Computed values

Ca replacing Hf in ordered Hf₀.₅Zr₀.₅O₂ (space group P2₁, no. 4) (an ordered alloy) was studied in DD-RSH-CAM, where its distance from the Ca atom to its nearest neighbour, O (charge 0) equals 2.12 Å, its displacement of the Ca atom from the lattice site (charge 0) equals 0.23 Å, its distance from the Ca atom to its nearest neighbour, O (charge -2) equals 2.19 Å and its displacement of the Ca atom from the lattice site (charge -2) equals 0.06 Å.